Simulation summary

When a Zn atom (neighbours O at 1.87, 1.98, 1.98 and 2.06 Å; nearest metal Zn at 2.60 Å; 4.36 Å from the defect) at interstitial H (charge 0; as H on metal; nearest metals Zn at 1.7 Å, Zn at 1.8 Å, Zn at 2.1 Å, Zn at 3.5 Å and Ga at 3.5 Å) in amorphous indium gallium zinc oxide with an atomic ratio of In:Ga:Zn = 2:1:3 is calculated with HSE06 on r2SCAN geometries (remark: a learned potential made the glass; the structure isn't a minimum in HSE06; this form is never the stable one in HSE06), the spin-up minus spin-down s-electron count in the atomic PAW sphere is -0.007 electrons, the n$_{p}$↑ − n$_{p}$↓ within the atomic PAW sphere is -0.002 electrons and the d-orbital spin population in the atom's PAW sphere is 0.025 electrons.
We ran r2SCAN on an O atom (neighbours Ga at 1.90 Å (which has 5 O), Ga at 2.00 Å (5 O), In at 2.16 Å (4 O); 3.54 Å from the defect) at an O vacancy holding one H (charge 0; as H on metal; the missing O was bonded to 2 In and 1 Ga; nearest metals In at 2.0 Å, Zn at 2.2 Å, Zn at 2.6 Å, Zn at 2.7 Å and Ga at 2.9 Å) in non-crystalline InGaZnO$_{4}$ formed by cooling at 270 kelvin per picosecond (remark: a learned potential made the glass; it may ionize in a larger cell) and found that its spin-up minus spin-down s-electron count in the atomic PAW sphere is 0.007 electrons and its n$_{p}$↑ − n$_{p}$↓ within the atomic PAW sphere is 0.054 electrons.